{"compound": "Na2PbO2", "space_group": "P212121", "system": "(010) surface plane, 6.8 Å film", "method": "r²SCAN", "electron affinity χ [eV]": 2.13}
{"compound": "ScAl5N6", "space_group": "C2/m", "system": "(010) surface, 8.8 Å film", "method": "HSE06", "electron affinity χ [eV]": 3.56}
{"compound": "Ge-III", "system": "(001) surface plane, 8.8 Å film, hydrogen-capped", "method": "r²SCAN", "electron affinity χ [eV]": 3.64}
{"compound": "RbPb2AsBr2", "space_group": "P-6m2", "system": "(11-20) surface, 8.6 Å film", "method": "optB88-vdW", "electron affinity χ [eV]": 3.23}
{"compound": "ferruccite (NaBF4)", "space_group": "Cmcm", "system": "(001) surface plane, 6.9 Å film", "method": "HSE06@PBE", "electron affinity χ [eV]": 1.13}
{"compound": "KCaCO3F", "space_group": "P-6m2", "system": "(11-20) surface plane, 12.9 Å film", "method": "vdW-DF-cx", "electron affinity χ [eV]": 1.34}
{"compound": "ordered Sn0.75Ge0.25Se2", "space_group": "P-3m1", "system": "two-dimensional structure, 2 layers", "method": "optB86b-vdW", "electron affinity χ [eV]": 5.73}
{"compound": "BeZnO2", "space_group": "I-42d", "system": "(110) surface plane, 9.1 Å film", "method": "HSE06@PBE", "electron affinity χ [eV]": 3.32}
{"compound": "3R-MoS2", "system": "two-dimensional structure, 2 layers", "experiment": "MoS2 (P63/mmc): electron affinity 4 eV", "method": "LDA", "remark": "doubtful", "electron affinity χ [eV]": 4.59}
{"compound": "Zr4CAs4", "space_group": "I4/mmm", "system": "(100) surface plane, 9.3 Å film", "method": "GGA-PBE", "electron affinity χ [eV]": 4.17}
{"compound": "stishovite (SiO2)", "space_group": "P42/mnm", "system": "(110) surface plane, 15.0 Å film", "experiment": "SiO2 (amorphous): electron affinity 0.9 eV (298 K)", "method": "r²SCAN", "electron affinity χ [eV]": 3.46}
{"compound": "ordered KCl0.5Br0.5", "space_group": "R-3m", "system": "(10-10) surface plane, 7.6 Å film", "method": "HSE06@PBE", "electron affinity χ [eV]": 2.17}
{"compound": "WS2", "system": "two-dimensional structure", "method": "GGA-PBEsol", "electron affinity χ [eV]": 3.76}
{"compound": "ordered GaTe0.5S0.5", "system": "two-dimensional structure", "method": "HSE06", "electron affinity χ [eV]": 3.47}
{"compound": "CdCl2", "space_group": "R-3m", "system": "two-dimensional structure, 2 layers", "method": "LDA", "electron affinity χ [eV]": 4.67}
{"compound": "β-Li5AlO4", "system": "(010) surface plane, 9.6 Å film", "method": "PBE0@PBE", "electron affinity χ [eV]": 1.16}